Computed values

HSE06 predicts that Pd$_{3}$NiTe$_{8}$ in C2/m has a calculated band gap with spin-orbit coupling of 0.00 eV.
HSE06 predicts that InScO in R$\bar{3}$m has a calculated band gap with spin-orbit coupling of 0.00 eV.
r2SCAN predicts that Cr$_{4}$W$_{3}$V$_{2}$ in P$\bar{3}$m1 has a calculated band gap with spin-orbit coupling of 0.00 eV.
r2SCAN gives Rh$_{5}$Hf in Cmmm a calculated band gap with spin-orbit coupling of 0.00 eV.
HSE06 predicts that YPt3P in I4mm has a calculated band gap with spin-orbit coupling of 0.00 eV.
r2SCAN gives UPaSbN$_{2}$ in I4mm a calculated band gap with spin-orbit coupling of 0.00 eV.
r2SCAN predicts that GaAu$_{2}$Ca$_{3}$ in P4/mmm has a calculated band gap with spin-orbit coupling of 0.00 eV.
r2SCAN gives TaMoIr2 in I4/mmm a calculated band gap with spin-orbit coupling of 0.00 eV.
r2SCAN+rVV10 gives In$_{3}$Tl$_{2}$Br$_{8}$ in C2/m a calculated band gap with spin-orbit coupling of 0.00 eV.
r2SCAN predicts that La7Pt2Ag in P4/mbm has a calculated band gap with spin-orbit coupling of 0.00 eV.
r2SCAN+rVV10 gives PaLa$_{2}$Li$_{3}$Se$_{6}$ in C2/m a calculated band gap with spin-orbit coupling of 0.00 eV.
r2SCAN gives AlIr$_{5}$Mg$_{2}$B$_{2}$ in P4/mbm a calculated band gap with spin-orbit coupling of 0.00 eV.